First-principles data

RbCl in Pm-3m by r2SCAN+U+rVV10 -> theoretical bandgap 5.9 eV [expt.: RbCl (rocksalt, Fm-3m): band gap 8.2 eV (80 K, direct, Γ15(3/2)-Γ1 interband threshold, optical absorption)]
NaLiBa2H6 in Fm-3m by HSE -> theoretical bandgap 3.1 eV